Simulation summary

The Sc_Dy defect in dysprosium oxide (Dy2O3) [Ia-3, cubic] (site 8a, first coordination shell 6 × O, average site–O distance 2.28 Å) was studied in r2SCAN meta-GGA (remark: this charge state isn't settled), where its nearest-neighbour Sc–O distance, charge state +1 equals 2.08 angstrom and its displacement of Sc from the lattice site in charge state +1 equals 0.13 angstrom.
Within DD-RSH-CAM, the Sc_In defect in indium gallium zinc oxide (ZnInGaO4) [R3m, rhombohedral] (remark: this charge state isn't settled) is found to have a nearest-neighbour Sc–O distance, charge state +2 of 2.02 angstrom and a displacement of Sc from the lattice site in charge state +2 of 0.36 angstrom.